First-principles data

monoclinic hafnium oxide, substitutional Hg on the Hf site, total magnetization (μB): 0 for q = 0, 1 for q = -1 by HISS (remark: a lower electronic state was found; the carrier changes its orbital on the way; one vibration describes it poorly; from an extrapolated curve; such barriers missed their lab check, and real ones can be far lower) → classical electron capture barrier at charge 0 from the configuration coordinate diagram 0.00 eV
beta-silicon nitride, H at an interstitial site next to substitutional C on the Si site, total magnetization (μB): 1 for q = -2, 0 for q = -3, metastable minimum for q = -2 by DD-r2SCAN (remark: one charge is never the lowest (negative U); the carrier changes its orbital on the way; such barriers missed their lab check, and real ones can be far lower) → classical electron capture barrier at charge -2 from the configuration coordinate diagram 0.02 eV, electron capture barrier from Marcus theory (initial charge state -2) 0.00 eV, ΔEb for h⁺ capture (Marcus), initial charge state -3 0.43 eV